DFT results

ZnInGaTe2S2 (P1)
functional: MACE-MPA-0 (machine-learned potential)
heat of formation: -0.5 eV per atom

Ag6InSn (P-6m2)
functional: HSE06
heat of formation: -0.1 eV per atom

ordered Mg0.75Zn0.25O (P4/nmm)
functional: LDA
remark: doubtful: it includes the strain energy of another functional's geometry
heat of formation: -2.8 eV per atom

Sc2SiGeS6 (R3)
functional: MACE-MPA-0+D3(BJ) (machine-learned potential)
heat of formation: -1.3 eV per atom

Zr3C (Immm)
functional: LDA
remark: doubtful: it includes the strain energy of another functional's geometry
heat of formation: -0.4 eV per atom

NaAlHfO4 (I-4)
functional: PBEsol
heat of formation: -2.8 eV per atom

TaAs2 (P4/nmm)
functional: r2SCAN
heat of formation: -0.3 eV per atom

CaPS2Br (C2/m)
functional: r2SCAN+D3(BJ)
heat of formation: -1.2 eV per atom

Zr4Al3 (P6/mmm)
functional: HSE06
heat of formation: -0.5 eV per atom

KHSe (I4mm)
functional: vdW-DF2
heat of formation: -0.8 eV per atom
experimental value: KHSe (R-3m): formation enthalpy = -35.9 kcal/mol (298 K)

VTa2NbC4 (Pmmm)
functional: SG4
heat of formation: -0.6 eV per atom

B7N4As3 (I-4m2)
functional: r2SCAN+rVV10
heat of formation: -0.2 eV per atom

Ba2SCl2 (P-3m1)
functional: rVV10
heat of formation: -2.6 eV per atom

HfAuCuZn (F-43m)
functional: WC
heat of formation: -0.4 eV per atom

Ti5Ag3 (P-4m2)
functional: PET-OMat-S (machine-learned potential)
heat of formation: 0.1 eV per atom

In2Ge2ScGaS6 (C2)
functional: r2SCAN
heat of formation: -0.7 eV per atom

TaWN2 (P31m)
functional: SevenNet-0 (machine-learned potential)
remark: doubtful: it relaxed to a cell whose proportions differ from the given one's by over 8%
heat of formation: -0.5 eV per atom

GaAl3N2P2 (P3m1)
functional: r2SCAN
heat of formation: -0.6 eV per atom

NaAlSnS4 (I-4)
functional: PBEsol
heat of formation: -0.8 eV per atom

CsRbGeBr2Cl2 (I4mm)
functional: LDA
heat of formation: -1.6 eV per atom

In3BiSb4O12 (P1)
functional: PBEsol
heat of formation: -1.3 eV per atom

Cs2SrZn2Se4 (C2/m)
functional: PBEsol
heat of formation: -1.2 eV per atom

L21 MnIr2Ga
functional: PET-OMat-S (machine-learned potential)
heat of formation: -0.4 eV per atom

BaHfF6 (R-3m)
functional: RPA@r2SCAN
heat of formation: -4.1 eV per atom

Ti3Te (Pm-3m)
functional: HSE06
remark: doubtful: it includes the strain energy of another functional's geometry
heat of formation: -0.4 eV per atom

K2TlTaSe4 (I-42m)
functional: LDA
heat of formation: -0.9 eV per atom

InGa3Sb3As (Pm)
functional: PBEsol
heat of formation: -0.1 eV per atom

Ba3Lu4O9 (R-3)
functional: rVV10
remark: doubtful: it includes the strain energy of another functional's geometry
heat of formation: -3.4 eV per atom

OsGaOCl4 (C2/m)
functional: rVV10
heat of formation: -0.9 eV per atom

NaLiZnGeSe4 (Pc)
functional: vdW-DF3-opt2
heat of formation: -0.7 eV per atom

IrRhZn4Si2 (P-6m2)
functional: vdW-DF-cx
heat of formation: -0.4 eV per atom

TiReSSe3 (P3m1)
functional: HSE06+D3(BJ)
heat of formation: -0.8 eV per atom